Compound; Symmetry; System; Functional; Remark; Result
HfO2; Pca21, orthorhombic; (Va(O)–Al(Hf)) defect complex, energetically preferred configuration in each charge state; HSE06 hybrid DFT; "the supercell may bias an open shell's anisotropy; its two charges lie on unlike sites or axes; not checked against measurements"; "(+1/0) charge transition level above the VBM at -1.5% hydrostatic volume change 4.003 eV; (+1/0) charge transition level above the VBM at +1.5% hydrostatic volume change 4.284 eV; Fermi level above E_V at which the stable charge state changes between +1 and 0, with -2% biaxial strain in the (001) plane 4.043 eV; Fermi level above E_V at which the stable charge state changes between +1 and 0, with +2% biaxial strain in the (001) plane 4.271 eV; CTL (+1/0) referenced to the valence band edge at -1% strain, uniaxial loading along [100] 4.118 eV; CTL (+1/0) referenced to the valence band edge at +1% strain, uniaxial loading along [100] 4.167 eV"
theta-Al2O3; -; (Va(O)–Va(O)) defect complex, energetically preferred configuration in each charge state; HSE06 hybrid DFT; "its two charges lie on unlike sites or axes; not checked against measurements"; "(+2/0) charge transition level above the VBM at -1.5% hydrostatic volume change 3.369 eV; (+2/0) charge transition level above the VBM at +1.5% hydrostatic volume change 3.474 eV; Fermi level above E_V at which the stable charge state changes between +2 and 0, with -2% biaxial strain in the (001) plane 3.363 eV; Fermi level above E_V at which the stable charge state changes between +2 and 0, with +2% biaxial strain in the (001) plane 3.518 eV; CTL (+2/0) referenced to the valence band edge at -1% strain, uniaxial loading along [100] 3.431 eV; CTL (+2/0) referenced to the valence band edge at +1% strain, uniaxial loading along [100] 3.414 eV"
InGaZnO4; P2/m, monoclinic; (W(In)–N(O)) defect complex, cation-ordered structure, lowest-energy configuration for each charge state; HSE06 hybrid DFT; "the supercell may bias an open shell's anisotropy; not checked against measurements"; "(+2/+1) charge transition level above the VBM at -1.5% hydrostatic volume change 2.430 eV; (+2/+1) charge transition level above the VBM at +1.5% hydrostatic volume change 2.568 eV; Fermi level above E_V at which the stable charge state changes between +2 and +1, with -2% biaxial strain in the (001) plane 2.681 eV; Fermi level above E_V at which the stable charge state changes between +2 and +1, with +2% biaxial strain in the (001) plane 2.313 eV; CTL (+2/+1) referenced to the valence band edge at -1% strain, uniaxial loading along [100] 2.498 eV; CTL (+2/+1) referenced to the valence band edge at +1% strain, uniaxial loading along [100] 2.498 eV"
4H-SiC; -; Pd(Si) defect, energetically preferred configuration in each charge state; HSE06 hybrid DFT; not checked against measurements; "(+1/0) charge transition level above the VBM at -1.5% hydrostatic volume change 1.024 eV; (+1/0) charge transition level above the VBM at +1.5% hydrostatic volume change 0.988 eV; Fermi level above E_V at which the stable charge state changes between +1 and 0, with -2% biaxial strain in the (001) plane 1.047 eV; Fermi level above E_V at which the stable charge state changes between +1 and 0, with +2% biaxial strain in the (001) plane 0.802 eV; CTL (+1/0) from the valence band edge at -1% strain, [100] uniaxial loading, most favourable orientation 0.916 eV; CTL (+1/0) from the valence band edge at +1% strain, [100] uniaxial loading, most favourable orientation 0.902 eV"
wurtzite AlN; P63mc, hexagonal; (H(i)–B(Al)) defect complex, energetically preferred configuration in each charge state; HSE06 hybrid DFT; not checked against measurements; "(+1/-1) charge transition level above the VBM at -1.5% hydrostatic volume change 3.938 eV; (+1/-1) charge transition level above the VBM at +1.5% hydrostatic volume change 3.912 eV; Fermi level above E_V at which the stable charge state changes between +1 and -1, with -2% biaxial strain in the (001) plane 4.109 eV; Fermi level above E_V at which the stable charge state changes between +1 and -1, with +2% biaxial strain in the (001) plane 3.725 eV; CTL (+1/-1) from the valence band edge at -1% strain, [100] uniaxial loading, most favourable orientation 3.972 eV; CTL (+1/-1) from the valence band edge at +1% strain, [100] uniaxial loading, most favourable orientation 3.893 eV"